| Crystal | System | Functional | Remark | Defect level (+1/0) above E_V of a-InGaZnO4 [eV] | (+1/0) charge transition level below the CBM of amorphous InGaZnO4 [eV] | Defect level (+1/0) above E_V of a-SiO2 [eV] | (+1/0) charge transition level below the CBM of amorphous SiO2 [eV] |
|---|---|---|---|---|---|---|---|
| O interstitial near the amorphous SiO2/amorphous InGaZnO4 interface | 1.8 Å into the amorphous InGaZnO4 from interface 1, bonded to 1 In + 1 Si + 1 Zn at charge +2, bonded to 1 In + 1 Si + 1 Zn at charge -2 | HSE06 hybrid DFT | one site in one model; the defect moves or rebonds away from this site; not converged with the cell's size; this method missed its lab check | 1.65 | 0.97 | 2.06 | 5.42 |